Calculations on tetragonal-phase HfO$_2$ with space group P42/nmc (film constrained in plane to the (001) net of the polar phase, biaxially strained by 0%, in its own energetically favored orientation) with r2SCAN+rVV10 yield an effective coordination number around Hf of 6.4, an average bond length of Hf of 2.133 angstrom, an effective coordination number around O of 3.2 and an average bond length of O of 2.133 angstrom.
With r2SCAN+rVV10, we obtain for polar orthorhombic (Pca21) Hf0.5Zr0.5O2 ((001) film at -2% biaxial strain, one quasi-random Hf16Zr16O64 cell) an effective coordination number around Hf of 6.8, an average bond length of Hf of 2.117 angstrom, an effective coordination number around Zr of 6.8, an average bond length of Zr of 2.129 angstrom, an effective coordination number around O of 3.4 and an average bond length of O of 2.121 angstrom.